Computed values

a shorted capacitor of polar (Pca21) Hf0.5Zr0.5O2 (001) between Ti-ended TiN(111) electrodes (8 cation planes thick, ordered alloy, rock-salt TiN strained to fit the film, abrupt single-domain model, polarization counted from cubic fluorite, with 1/2 O added for each outermost cation at its top interface, polarized away from the top interface) was studied in LDA on r2SCAN+rVV10 geometries (remark: not checked against measurements; the film became distorted at an interface; the reference film became distorted at an interface), where its ΔΦ_Bn (top interface, vs. stoichiometric interface) equals -0.13 eV.

Within PBEsol on r2SCAN+rVV10 geometries, a P4mm BaTiO₃(001) slab between two RuO₂-terminated SrRuO₃(001) electrodes held at the same potential (17 cation planes thick, ending in BaO, cubic perovskite SrRuO3 strained to fit the film, abrupt single-domain model, with Sr in place of all the outermost cations at its top interface, polarized away from the top interface) (remark: not checked against measurements; sensitive to spin; a band edge may be pinned at the Fermi level; sensitive to spin in the reference capacitor) is found to have a ΔΦ_Bn (top interface, vs. stoichiometric interface) of 0.06 eV.

Within PBEsol on r2SCAN+rVV10 geometries, an orthorhombic (Pca2_1) Hf₀.₅Zr₀.₅O₂(111) ferroelectric capacitor with Ru(0001) electrodes at zero bias (6 cation planes thick, ordered alloy, hcp Ru strained to fit the film, abrupt single-domain model, polarization counted from cubic fluorite, with Y in place of all the outermost cations and 1/2 O removed for each outermost cation at its top interface, polarized toward the top interface) (remark: not checked against measurements) is found to have a ΔΦ_Bn (top interface, vs. stoichiometric interface) of 0.03 eV.

Within RPBE on r2SCAN+rVV10 geometries, an orthorhombic (Pca2_1) Hf₀.₅Zr₀.₅O₂(001) ferroelectric capacitor with W(110) electrodes at zero bias (8 cation planes thick, ordered alloy, bcc W strained to fit the film, abrupt single-domain model, polarization counted from cubic fluorite, with 1/2 O removed and 1/2 N added for each outermost cation at its top interface, polarized away from the top interface) (remark: not checked against measurements) is found to have a ΔΦ_Bn (top interface, vs. stoichiometric interface) of 0.05 eV.

a wurtzite Al₀.₆₇Sc₀.₃₃N(0001) capacitor with short-circuited Pt(111) electrodes (8 cation planes thick, ordered alloy with zigzag chains of the rarer cation, fcc Pt strained to fit the film, abrupt single-domain model, with Si in place of all the outermost cations at its top interface, polarized toward the top interface) was studied in RPBE on r2SCAN+rVV10 geometries (remark: not checked against measurements; an electrode reconstructed), where its ΔΦ_Bn (top interface, vs. stoichiometric interface) equals 0.21 eV.

an orthorhombic (Pca2_1) Hf₀.₅Zr₀.₅O₂(001) ferroelectric capacitor with Mo(110) electrodes at zero bias (8 cation planes thick, ordered alloy, bcc Mo strained to fit the film, abrupt single-domain model, polarization counted from cubic fluorite, with Nb in place of all the outermost cations and 1/2 O added for each outermost cation at its top interface, polarized away from the top interface) was studied in r2SCAN+rVV10 (remark: not checked against measurements), where its ΔΦ_Bn (top interface, vs. stoichiometric interface) equals 0.45 eV.

Within PBEsol on r2SCAN+rVV10 geometries, a shorted capacitor of wurtzite Al0.67Sc0.33N (0001) between Al(111) electrodes (8 cation planes thick, ordered alloy with zigzag chains of the rarer cation, fcc Al strained to fit the film, abrupt single-domain model, with 1 N added for each outermost cation at its top interface, polarized away from the top interface) (remark: not checked against measurements; an electrode reconstructed; an electrode reconstructed in the reference capacitor) is found to have a ΔΦ_Bn (top interface, vs. stoichiometric interface) of 0.46 eV.